Simulation summary

* O vacancy with added S near the amorphous HfO2/amorphous In2O3 interface, within non-crystalline In2O3, 6.5 Å from interface no. 1: hybrid DFT (HSE06) (remark: one site in one model; a lower structure may be missing; not checked against measurements) sulfur binding energy (positive when bound, relative to the free atom) for a charge-conserving reaction at q = +2 2.64 eV, energy gain on capture of a free S atom (positive if bound), Fermi level at the centre of the a-In2O3 gap 2.64 eV, Eb(S) at EF = EC of a-In2O3 (vs. free S atom, Eb > 0 means bound) 3.78 eV